Computed values

At the DFT-LDA level, a tetragonal Ni₃Ge(1 0 0) slab (I4/mmm, #139) (7.2 Å thick film) shows a density of states within about 0.2 eV of the Fermi energy of 1.135 states/eV per atom. According to r2SCAN meta-GGA, the N_Cl× defect in orthorhombic H₆CoN₂Cl₂ (Imma, #74) (44-atom supercell, referenced to the pure elements) (remark: doubtful: it includes the strain energy of another functional's geometry) has an E_form of 3.6 eV. According to PET-MAD-S 1.6 (machine-learned potential), orthorhombic ordered Cs₀.₇₅Na₀.₂₅Te (Immm, #71) has a lowest Γ-point phonon frequency excluding acoustic modes (imaginary reported as negative) of 23.68 1/cm. At the DFT (PBEsol) level, the (010) surface of LaO2 (Amm2) (7.4 Å film) shows an EA of 2.2 eV. According to DFT (PBEsol), the P_O defect (next to 1 Al) in tetragonal Al₂Ca₃O₆ (I4/mmm, #139) (1 in every 30 substituted) has a substitution energy E_sub of 7.2 eV. At the DFT (PBEsol) level, a monoclinic Ru₂Cr(1 0 0) slab (C2/m, #12) (4.6 Å thick film) shows a surface energy of 3.2 J m-2. At the DFT (PBEsol) level, a cubic AlNiP(1 1 0) slab (F4̄3m, #216) (3.8 Å thick film) shows a density of states within about 0.2 eV of the Fermi energy of 0.300 states/eV per atom. At the r2SCAN meta-GGA level, the v_Fe× defect in tetragonal CoFe₂Ge (P4/mmm, #123) (32-atom supercell, referenced to the pure elements) (remark: doubtful) shows an E_form of 1.0 eV. According to DFT (PBEsol), monoclinic SnZrCa₂S₆ (P2₁/c, #14) (remark: doubtful) has an average ε_∞ of 10.04 and a directionally averaged long-wavelength refractive index of 3.169. At the WC level, the (11-20) surface of In5NP3As (R3m) (6.1 Å film) (remark: doubtful: it includes the strain energy of another functional's geometry) shows a surface energy of 0.6 J m-2. At the r²SCAN+D3(BJ) level, the Zr_Ti defect (14-fold site) in ω-Ti (1 in every 36 substituted) shows a substitution energy E_sub of 0.3 eV. At the HISS level, orthorhombic Al₄Pt₅Cu₃Ru₂ (Amm2, #38) shows a calculated band gap of 0.0 eV. According to HISS, a hexagonal InTi₄MgN₂(112̄0) slab (P6̄m2, #187) (7.6 Å thick film) has a calculated band gap of 0.0 eV. According to DFT-LDA, trigonal Sn₂TiS₆ (P3̄1m, #162) (remark: doubtful: it relaxed to a cell whose proportions differ from the given one's by over 8%) has a volume of 20 A^3/atom. At the HSE12s level, the Oᵢ× defect in trigonal Bi₂FeBa₃O₉ (P3̄m1, #164) (supercell size: 30 atoms) shows a net μ_spin per cell of 8.889 μ_B and a maximum site-projected spin moment of 4.245 μ_B. According to r²SCAN+rVV10, a tetragonal SnPb₄S₅(1 0 0) slab (I4/m, #87) (18.6 Å thick film) (remark: doubtful: the cells may differ in a second way, such as a distortion that only some of them made, so their differences needn't come from the stated change) has an ionization potential of 4.6 eV. According to DFT (PBEsol), Ti5Ru6Sb (Immm) (remark: without LO-TO splitting) has an ω_max(Γ) of 328 1/cm. At the r2SCAN meta-GGA level, the Ge_Si defect (site 1 of 3) in tetragonal Ni₃Co₂Si₁₀ (I4/mmm, #139) (5% Ge-doped) shows a density of states within about 0.4 eV of the Fermi energy of 0.161 states/eV per atom. At the PBEsol+D3(BJ) level, triclinic Na₂Te₂AsPO₁₀ (P1, #1) (remark: doubtful: it includes the strain energy of another functional's geometry) shows an energy relative to the composition-weighted average of NaTePO₅ and NaTeAsO₅ in their P1̄ forms of 3.289 meV/atom. According to LMBJ, monoclinic Sn₃Zn₄SiP₈ (C2, #5) has a calculated band gap of 1.9 eV. According to PET-OMAD-S (machine-learned potential), the Pt_Ti× defect (6-fold site) in hexagonal PtTi₆Ge₂ (P6̄2m, #189) (27-atom supercell, referenced to the pure elements) has an E_form of -0.4 eV. According to MACE-MPA-0 (machine-learned potential), La3Pt3Ge (P-1) has a lowest Γ-point phonon frequency excluding acoustic modes (imaginary reported as negative) of 33.21 1/cm. At the PET-MAD-S 1.6+D3(BJ) (machine-learned potential) level, the Sᵢ× defect in trigonal Zn₄Cd₂S₃Se₃ (P3m1, #156) (48-atom supercell, referenced to the pure elements) shows an E_form of 1.5 eV. According to N12, a hexagonal Fe₃Zr₂Si(101̄0) slab (P6₃/mmc, #194) (12.8 Å thick film) has a density of states within about 0.2 eV of the Fermi energy of 0.870 states/eV per atom, a spin polarization near E_F of -21.98 % and a maximum site-projected spin moment of 2.093 μ_B.